Computed values

compound & functional & remark & result \\
\hline
NbB(010) [Cmcm]/KDyS$_2$(10$\bar{1}$4) [R$\bar{3}$m] junction & r2SCAN+rVV10 & this method failed a lab check: work of separation & ideal work of separation 1.41 J/m2 \\
SrN$_2$O$_6$(100) [Pa$\bar{3}$]/CaO(100) [Fm$\bar{3}$m] junction & r2SCAN+rVV10 & - & ideal work of separation 0.33 J/m2; smallest cross-interface atomic separation 2.45 Å; dipole potential step across the interface 0.48 eV \\
FeF$_2$(110) [P4$_2$/mnm]/InI(010) [Cmcm] junction & r2SCAN+rVV10 & - & ideal work of separation 0.44 J/m2; smallest cross-interface atomic separation 2.41 Å; dipole potential step across the interface 0.45 eV \\
BeO(10$\bar{1}$0) [P6$_3$mc]/Sr$_2$Ge(001) [Pnma] junction & r2SCAN+rVV10 & - & ideal work of separation 0.97 J/m2; smallest cross-interface atomic separation 2.41 Å; dipole potential step across the interface 0.56 eV \\
CuPd(110)/baryte-type BaSO$_4$(001) & r2SCAN+rVV10 & this method failed a lab check: a work of adhesion's change between two substrates & ideal work of separation 0.58 J/m2; effective work of adhesion min(W$_{sep}$, 2γ_metal) 0.58 J/m2; wetting angle 135 degrees \\
Cs$_2$TeCl$_6$(110) [Fm$\bar{3}$m]/PbSe(110) [Fm$\bar{3}$m] junction & r2SCAN+rVV10 & - & ideal work of separation 0.38 J/m2; smallest cross-interface atomic separation 2.53 Å; dipole potential step across the interface 0.12 eV \\
Hf(0001) [P6$_3$/mmc]/FePt(101) [P4/mmm] junction & r2SCAN+rVV10 & - & ideal work of separation 4.77 J/m2; smallest cross-interface atomic separation 2.65 Å; interfacial contact potential -0.10 eV \\
V$_8$N(100) [P4$_2$/mnm]/CoSi(100) [P2$_1$3] junction & r2SCAN+rVV10 & - & ideal work of separation 5.03 J/m2; smallest cross-interface atomic separation 2.25 Å; interfacial contact potential 0.27 eV \\
Cu$_2$CdGeTe$_4$(001) [I$\bar{4}$2m]/InP(110) [F$\bar{4}$3m] junction & r2SCAN+rVV10 & - & ideal work of separation 0.56 J/m2; smallest cross-interface atomic separation 2.20 Å; dipole potential step across the interface -0.02 eV \\
CuI(110) [F$\bar{4}$3m]/CaB$_2$O$_4$(001) [Pbcn] junction & r2SCAN+rVV10 & - & ideal work of separation 0.27 J/m2; smallest cross-interface atomic separation 2.03 Å; dipole potential step across the interface 0.74 eV \\
TaN(10$\bar{1}$0) [P$\bar{6}$m2]/Ni$_5$Ge$_3$(100) [C2] junction & r2SCAN+rVV10 & - & ideal work of separation 2.41 J/m2; smallest cross-interface atomic separation 1.88 Å; interfacial contact potential 0.60 eV \\
Pnma HfSi(210) on C2/m Y2Si2O7(110) & r2SCAN+rVV10 & this method failed a lab check: work of separation & ideal work of separation 1.12 J/m2 \\
C2/c GdNbO4(110) on P-4m2 HgCdTe2(100) [zincblende (110)] & r2SCAN+rVV10 & - & ideal work of separation 0.45 J/m2; smallest cross-interface atomic separation 2.31 Å; dipole potential step across the interface -1.11 eV \\
TiSi$_2$(021) [Cmcm]/MoO$_3$(100) [Pnma] junction & r2SCAN+rVV10 & this method failed a lab check: work of separation & ideal work of separation 1.75 J/m2 \\
Fm-3m CoSi2(110) on P213 CoSi(110) & r2SCAN+rVV10 & - & ideal work of separation 2.87 J/m2; smallest cross-interface atomic separation 2.23 Å; interfacial contact potential -0.10 eV \\
GdTaO$_4$(001) [P2/c]/Ba$_2$TiSi$_2$O$_8$(100) [P4bm] junction & r2SCAN+rVV10 & - & ideal work of separation 0.89 J/m2; smallest cross-interface atomic separation 2.15 Å; dipole potential step across the interface 1.20 eV \\
Cu(001)/Fe2P-type Pd$_2$Si(10$\bar{1}$1) & r2SCAN+rVV10 & - & ideal work of separation 2.71 J/m2; effective work of adhesion min(W$_{sep}$, 2γ_metal) 2.71 J/m2; wetting angle 70 degrees; interface spacing 1.70 Å \\
AlGaN$_2$(010) [Pmc2$_1$] [wurtzite (10-10)]/IrF$_3$(10$\bar{1}$1) [R$\bar{3}$c] junction & r2SCAN+rVV10 & - & ideal work of separation 1.34 J/m2; smallest cross-interface atomic separation 1.93 Å; dipole potential step across the interface -1.63 eV \\
ScVO$_4$(101) [I4$_1$/amd]/AlInAs$_2$(112) [P$\bar{4}$m2] [zincblende (110)] junction & r2SCAN+rVV10 & - & ideal work of separation 0.61 J/m2; smallest cross-interface atomic separation 1.84 Å; dipole potential step across the interface -1.42 eV \\
P-6m2 ZrTe(10-10) on P-6m2 MoP(0001) & r2SCAN+rVV10 & - & ideal work of separation 2.35 J/m2; smallest cross-interface atomic separation 2.66 Å; interfacial contact potential 0.37 eV \\
Si$_3$Ge(112) [P$\bar{4}$m2] [diamond structure (110)]/VFeSb(110) [F$\bar{4}$3m] junction & r2SCAN+rVV10 & - & ideal work of separation 3.30 J/m2; smallest cross-interface atomic separation 2.24 Å; dipole potential step across the interface 0.48 eV \\
Pr$_2$O$_3$(01$\bar{1}$1) [P$\bar{3}$m1]/CdAs$_2$(100) [I4$_1$22] junction & r2SCAN+rVV10 & - & ideal work of separation 0.65 J/m2; smallest cross-interface atomic separation 2.19 Å; dipole potential step across the interface -1.49 eV \\
Er(10$\bar{1}$1) [P6$_3$/mmc]/Ba$_2$ZnAs$_2$(010) [Ibam] junction & r2SCAN+rVV10 & this method failed a lab check: work of separation & ideal work of separation 1.10 J/m2 \\
TiSi(210) [Pnma]/Ti$_3$O(10$\bar{1}$0) [P$\bar{3}$1c] junction & r2SCAN+rVV10 & - & ideal work of separation 3.17 J/m2; smallest cross-interface atomic separation 2.10 Å; interfacial contact potential 1.28 eV \\